When a metal with a share of the trapped electrons at an O vacancy holding one H (charge -1; with two electrons trapped on metals) in a-InGaZnO (In:Ga:Zn = 2:1:3) is calculated with r2SCAN (remark: such values missed their lab check, which had only other elements; a learned potential made the glass; most sites may ionize in a larger cell; some sites aren't minima in HSE06; some sites include a lasting rearrangement of the glass; most sites are probably less stable than at charge +1), the size of the quadrupole coupling C_Q of ¹¹⁵In (mean over the 4 sites where it's bonded to 5 O) is 285 MHz. When the metal atom (of those within 4 Å) whose 1s level changes most at an O vacancy (charge +2) in In-Ga-O in the amorphous phase (In:Ga at. ratio 1:2) is calculated with r2SCAN (remark: such values missed their lab check, which had only other elements; a learned potential made the glass; some sites include a lasting rearrangement of the glass), the size of the quadrupole coupling C_Q of ¹¹⁵In (mean over 16 sites where that is In) is 278 MHz, the size of the quadrupole coupling C_Q of ¹¹⁵In (lowest of 16 sites where that is In) is 127 MHz, the size of the quadrupole coupling C_Q of ¹¹⁵In (highest of 16 sites where that is In) is 427 MHz and the scatter (1σ) of the size of the quadrupole coupling C_Q of ¹¹⁵In (over 16 sites where that is In) is 88 MHz.